DFT results

ordered Hf$_{0.2}$Ti$_{0.8}$N [R-3m, No. 166], -0.75% uniaxial strain parallel to [11-20] by SevenNet-l3i5 (machine-learned potential) -> E(ε) − E(0) 0.572 meV per atom, axial stress under uniaxial loading (tensile positive) -2.442 GPa
In$_{2}$Ga$_{2}$As$_{3}$P [P3m1, No. 156], biaxially strained by +3% in the (10-10) plane by GGA-PBE -> E(ε) − E(0) 16.10 meV per atom, average in-plane normal stress (+ tensile, − compressive) 3.201 GPa
perovskite KMgF3 [Pm-3m], +3% biaxial strain in the (001) plane, other dimensions held by PET-OMAD-S (machine-learned potential) -> E(ε) − E(0) 11.44 meV per atom, average in-plane normal stress (+ tensile, − compressive) 4.436 GPa
ordered FeSe$_{0.5}$Te$_{0.5}$ [P-6m2, No. 187], +3% uniaxial strain parallel to [1-100] by SevenNet-l3i5 (machine-learned potential) -> E(ε) − E(0) 4.895 meV per atom, axial stress under uniaxial loading (tensile positive) 3.109 GPa